DFT results

Formula	Case	Theory	Remark	Result
*MoF<sub>2</sub> → *MoF + *F on Mo<sub>5</sub>Si<sub>3</sub>(110) (Si-terminated)	-	rev-vdW-DF2	this method missed its lab check; no saddle, as the path falls straight to the products	energy of the highest point on the proposed path relative to the adsorbed reactant 0.04 eV
the reaction O3* → O2* + O* on Ni(111)	-	RPBE//rev-vdW-DF2	a stray imaginary mode, so a lower structure may lie near; it probably has a faster way to split; no saddle, as the path falls straight to the products; further bonds break past the saddle	energy of the highest point on the proposed path relative to the adsorbed reactant 0.00 eV
the reaction MoOF4* → MoOF3* + F* on Mo(321)	-	RPBE//rev-vdW-DF2	it probably has a faster way to split; no saddle, as the path falls straight to the products; further bonds break past the saddle	energy of the highest point on the proposed path relative to the adsorbed reactant 0.10 eV; peak energy of the proposed reaction pathway with respect to the gaseous reactant -2.64 eV
the reaction CoCp(CO)2* → CoCp(CO)* + CO* on Co/Si-terminated CoSi(100) precovered with 20.5 Co per nm²	1.56 nm² cell	r2SCAN+rVV10//rev-vdW-DF2	the same calculation in rev-vdW-DF2 missed its lab check on clean surfaces' barriers; the energy of spin polarization is rev-vdW-DF2's; a pose with a barely broken bond is lower; an adsorbate's ring lies on the surface, and has nearly left its metal; an adsorbed state may be short-lived; it may split as it lands; no saddle was found on the path; the slab's lower magnetic state isn't used; the top lies below the separated reactants or products	energy of the highest point on the proposed path relative to the adsorbed reactant -0.07 eV
reaction AlH3(N(CH3)3)* → AlH3* + N(CH3)3* on Al/Ni-terminated NiAl(110) precovered with 3.2 PF3 per nm²	0.94 nm² cell	r2SCAN+rVV10//rev-vdW-DF2	the same calculation in rev-vdW-DF2 missed its lab check on clean surfaces' barriers; no saddle was found on the path	energy of the highest point on the proposed path relative to the adsorbed reactant 1.11 eV; peak energy of the proposed reaction pathway with respect to the gaseous reactant -1.35 eV
the reaction O3* → O2* + O* on Ir(211) precovered with 1.8 CH2CHCH2 per nm²	1.09 nm² cell	RPBE//rev-vdW-DF2	a stray imaginary mode, so a lower structure may lie near; an adsorbed state may be short-lived; it may split as it lands; no saddle, as the path falls straight to the products	energy of the highest point on the proposed path relative to the adsorbed reactant 0.01 eV
cleavage of TaCl<sub>5</sub>* into TaCl<sub>4</sub>* + Cl* on an Al<sub>3</sub>Ta(110) slab terminated by Al and pre-covered by 5.0 C<sub>2</sub>H<sub>5</sub> per nm²	1.4 nm² cell	r2SCAN+rVV10//rev-vdW-DF2	the same calculation in rev-vdW-DF2 missed its lab check on clean surfaces' barriers; the layer rearranges into a higher form than its reference, and a lower one may exist; no saddle was found on the path	energy of the highest point on the proposed path relative to the adsorbed reactant 0.76 eV; peak energy of the proposed reaction pathway with respect to the gaseous reactant 0.31 eV
surface step Zr(C<sub>2</sub>H<sub>4</sub>)I<sub>3</sub>* → ZrI<sub>3</sub>* + C<sub>2</sub>H<sub>4</sub>* on Al-terminated ZrAl<sub>3</sub>(110) with the D0₂₃ structure	-	rev-vdW-DF2	this method missed its lab check; no saddle was found on the path	energy of the highest point on the proposed path relative to the adsorbed reactant 0.59 eV
reaction W(CH3C(CH2)(CH3)N)((CH3)3CN)(N(CH3)2)2* → W((CH3)3CN)(N(CH3)2)2* + CH3C(CH2)(CH3)N* on W(110)	-	optB88-vdW//rev-vdW-DF2	the same calculation in rev-vdW-DF2 missed its lab check; the barrier may be far too high, as the top wasn't joined to the reactant; no saddle, as the path falls straight to the products	energy of the highest point on the proposed path relative to the adsorbed reactant 0.81 eV
Cl loss from Si<sub>2</sub>Cl<sub>6</sub>* to give SiCl<sub>2</sub>SiCl<sub>3</sub>* and Cl* on the Si-terminated (10-12) facet of TaSi<sub>2</sub> already carrying 15.7 F adatoms per nm²	1.53 nm² cell	optB88-vdW//rev-vdW-DF2	the same calculation in rev-vdW-DF2 missed its lab check on clean surfaces' barriers; the surface itself rearranges; the layer rearranges into a lower form than its reference; the layer has a lower arrangement that the search missed; the barrier may be far too high, as the path may not begin at the reactant's lowest pose; counts from the reactant's rearranged layer; the top may be too high, as its layer is in a higher form than the reactant's; the search may have missed a lower arrangement of the layer; may include a further rebuilding of the surface; no saddle was found on the path	energy of the highest point on the proposed path relative to the adsorbed reactant 2.24 eV
Al(CH<sub>3</sub>)<sub>3</sub>* → Al(CH<sub>3</sub>)<sub>2</sub>* + CH<sub>3</sub>* on Ru(0001) precovered with 9.8 O atoms/nm²	1.02 nm² cell	optB88-vdW//rev-vdW-DF2	the same calculation in rev-vdW-DF2 missed its lab check on clean surfaces' barriers; an adsorbed state may be short-lived; no saddle, as the path falls straight to the products; the top lies below the separated reactants or products	energy of the highest point on the proposed path relative to the adsorbed reactant -0.21 eV
cleavage of one H atom from adsorbed SiH<sub>3</sub>Br to form SiH<sub>2</sub>Br* and H* on the Sc/Si termination of ScSi(010) (axes chosen so that c < a < b)	-	rev-vdW-DF2	this method missed its lab check; it probably has a faster way to split; no saddle was found on the path	energy of the highest point on the proposed path relative to the adsorbed reactant 0.00 eV; peak energy of the proposed reaction pathway with respect to the gaseous reactant -1.71 eV